C$_{2}$FeLiO$_{6}$ [R$\bar{3}$], point defect H$_{O}$, on 1 of 24 sublattice sites by PBEsol (remark: not the ground state) → net spin moment of the cell 19 μB, largest spin moment on one atom 3.895 μB
MgV2P2O10 [C2/m], neutral O vacancy (site 1 of 4), 30-atom cell by vdW-DF-cx → net spin moment of the cell 6 μB, largest spin moment on one atom 2.304 μB
rhombohedral LaAlO3 [R-3c], Nb substituting for Al, 1 in 8 by LDA → net spin moment of the cell 2 μB, largest spin moment on one atom 0.684 μB
Sc2O2ClBr, Se substituting for Br in a sheet, 1 in 4 by r2SCAN → net spin moment of the cell 1 μB, largest spin moment on one atom 0.654 μB